Calculations on the gas-phase reaction Fe(acac)3 → Fe(acac)2 + acac (acac: acetylacetonato) with a collision-limit estimate on ωB97M-V//PBE0-D3(BJ) (remark: not checked against measurements; a ground state's spin is unsure) yield a log₁₀ of the upper-bound high-pressure-limit rate coefficient in s⁻¹ at 200 °C of -2.1, a log₁₀ of the upper-bound high-pressure-limit rate coefficient in s⁻¹ at 300 °C of 1.8 and a log₁₀ of the upper-bound high-pressure-limit rate coefficient in s⁻¹ at 400 °C of 4.6.
With r2SCAN, we obtain for an O atom (bonded to 2 In and 1 Ga; 3.12 Å from the defect) at interstitial H (charge -1; as H on metal; nearest metals Zn at 1.6 Å, Zn at 1.7 Å, Ga at 3.0 Å, In at 3.1 Å and Zn at 3.1 Å) in InGaZnO₄ (amorphous, low density, 5.24 g/cm³) (remark: such values missed their lab check; a learned potential made the glass; usually not the lowest form at this charge; includes a lasting rearrangement of the glass; the sign means little, as η is near 1) a C_Q(¹⁷O) of 4.49 MHz and a η_Q of 0.92.
With DD-PBE0 on HSE06 geometries, we obtain for interstitial vanadium in diamond cubic Si (charge +1, spin 2, about D2d symmetry, nucleus: Si with 4 Si at 2.33 to 2.41 Å and 1 V at 2.48 Å, 2.48 Å from the atom with the most spin, mean of 4 alike) (remark: the ground state is unsure; the isotropic part lacks core polarization) an isotropic part of the ²⁹Si hyperfine tensor of 8.11 MHz and an axial component b of the ²⁹Si hyperfine tensor (A∥ = a + 2b) of -1.76 MHz.
With harmonic transition-state theory on optB88-vdW//rev-vdW-DF2, we obtain for SiHBr₃* → SiBr₃* + H* on W(110) (remark: the same calculation in rev-vdW-DF2 missed its lab check on barriers; it probably has a faster way to split; the saddle is mainly another motion than the bond's breaking) a log10 of the rate constant of the forward reaction in s⁻¹ at 200 °C of 10.4, a log10 of the rate constant of the forward reaction in s⁻¹ at 300 °C of 10.7, a log10 of the rate constant of the forward reaction in s⁻¹ at 400 °C of 10.9, a log10 of the reverse rate coefficient in s⁻¹ per surface site at 300 °C, for unit coverages of the reacting species of -7.6 and a log10 of the probability of reaction per surface impingement from the gas at 300 °C of 0.0.
With ωB97X-D3(BJ), we obtain for gaseous LaF2⁺ (singlet, cation of: lanthanum difluoride) a La–F interatomic distance (central atom to ligand) of 2.060 angstrom and a F–La–F valence angle of 111 degrees.
With HSE06-D3(BJ)//r2SCAN+rVV10, we obtain for the reaction HfCl4 → HfCl3* + Cl* at a full inhibitor layer of bis(dimethylamino)dimethylsilane (bound by SiMe2(NMe2)2 + H* → SiC4H12N* + C2H7N; 1.7 per nm²) on amorphous HfO2 with 6.7 OH per nm² (1.19 nm² cell) (remark: not checked against measurements; includes a rearrangement of the surface; one patch of a glass that a learned potential made) a transition-state level, with the zero of energy at the separated reactants of -1.47 eV, an activation energy from the adsorbed state of 0.98 eV, an increase in TS energy caused by the inhibitor, relative to the uninhibited surface, each at its best site of 0.90 eV and a ΔE_r for forming the adsorbed products from the non-interacting reactants of -1.58 eV.
With RPBE, we obtain for nickel-site beryllium in MnP-type NiSi [Pnma, No. 62] (remark: not checked against measurements) a minimum principal component of the elastic dipole tensor (positive = expansive) of -1.7 eV, a median of the three elastic dipole tensor eigenvalues (positive when the crystal tends to expand) of -0.1 eV and a largest principal value of the elastic dipole tensor (positive for lattice expansion) of 1.7 eV.
With scalar-relativistic r2SCAN, we obtain for an isolated pair of neutral Kr and Re atoms (lowest electronic state found) a highest occupied orbital eigenvalue ε_H at 0.35 Å of -3.45 eV, a highest occupied orbital eigenvalue ε_H at 0.4 Å of -3.97 eV, a highest occupied orbital eigenvalue ε_H at 0.45 Å of -4.85 eV, a highest occupied orbital eigenvalue ε_H at 0.5 Å of -4.79 eV, a highest occupied orbital eigenvalue ε_H at 0.6 Å of -4.66 eV and a highest occupied orbital eigenvalue ε_H at 0.7 Å of -4.65 eV.
With r2SCAN-D4//ωB97X-D3(BJ), we obtain for vapor-phase HCl addition to MoO₂I₂ producing MoO(OH)ClI₂ (remark: not checked against measurements; part of the path wasn't followed, so the barrier may be higher) a ΔH‡ (298 K, singlet path, vs. separated reactants) of 39.7 kJ/mol.
With HSE06 ΔSCF on r2SCAN+rVV10 geometries, we obtain for an O atom (in H3O3Si; bonded to 2 O) of the adsorbed product of the step O-SiH3* + O3 → O-SiH2(OOOH)* (earlier: SiH3(NiPr2) binds at O-H and loses NiPr2 as HNiPr2) on (101) surface of α-cristobalite SiO₂ with a single-silanol density of 4.9 nm⁻² (coverage = 0.61/nm2) (remark: its lab check passed, but had no case like this; the product may have lower forms; less sure, as electrons probably drifted into a level that the hole pulls down) a BE(O 1s) relative to E_vac of the surface prior to adsorption (single-line experimental calibration) of 541.18 eV and an O 1s binding energy shift relative to the substrate peak of 3.22 eV.
With r2SCAN, we obtain for fcc Cu(100) with a N coverage of 4.9 atoms/nm², randomly deposited and annealed (average of 2 samples, 102 Å² surface supercell) (remark: some of the deposited atoms didn't stay) a d(Cu–N), mean over bonds between added atoms and substrate of 1.93 angstrom.
With vdW-DF2, we obtain for Hf(OEt)4 adsorbed on bare Co(0001) (not dissociated, surface concentration 0.68E14 cm-2) (remark: the same calculation in r2SCAN+rVV10 missed its lab check; counts from the monomer, though the vapour can be largely dimers) an adsorption energy (negative if bound) of -1.14 eV.